compound, symmetry, system, theory, remark, result
hafnium zirconate, "Pc, No. 7", "(Mg_{Hf}–N_{O}) defect complex, +3 charge state, polar o-phase, Hf and Zr ordered on alternate (001) planes, O site with O–Hf = 2.04–2.13 Å (×2) and O–Zr = 2.17 Å (×1)", r²SCAN, "such values missed their lab check, which had only other elements", "defect-induced change in the 4f binding energy of one hafnium atom 3.0 Å from the center of the defect (initial-state model, relative to the perfect crystal) 0.50 eV; defect-induced change in the 3d binding energy of one zirconium atom 3.1 Å from the center of the defect (initial-state model, relative to the perfect crystal) 0.43 eV; defect-induced change in the 3d binding energy of one zirconium atom 3.8 Å from the center of the defect (initial-state model, relative to the perfect crystal) 0.81 eV"
monoclinic hafnium(IV) oxide, -, "Zr_{Hf}, charge state 0", r²SCAN, "such values missed their lab check, which had only other elements; the frozen core may make Hf's shifts 10 to 20% too large", "defect-induced change in the 4f binding energy of one hafnium atom 3.3 Å from the center of the defect (initial-state model, relative to the perfect crystal) 0.00 eV; initial-state Hf 4f core-level binding-energy shift relative to the perfect crystal, averaged over 4 atoms 3.4 Å from the defect center 0.00 eV; defect-induced change in the 4f binding energy of one hafnium atom 3.5 Å from the center of the defect (initial-state model, relative to the perfect crystal) 0.00 eV; defect-induced change in the 4f binding energy of one hafnium atom 3.6 Å from the center of the defect (initial-state model, relative to the perfect crystal) 0.01 eV; defect-induced change in the 4f binding energy of one hafnium atom 4.0 Å from the center of the defect (initial-state model, relative to the perfect crystal) -0.01 eV"